Computed values

When an In dangling bond (backed by two P and one O) with added F near the interface of HfO2 on In-terminated InP(001) (1.0 Å into the InP from interface 2, the lower cation-terminated (001) face of InP against HfO2) is calculated with HISS (remark: one site in one model; shallow levels aren't counted; a lower structure may be missing; the passivant doesn't stay bonded at the defect; the defect moves or rebonds away from this site; its depth differs with its charge), the most stable defect charge state with the Fermi energy at the valence-band maximum of InP is 2 e and the lowest-energy charge state with the Fermi level at the InP CBM is 0.00 e.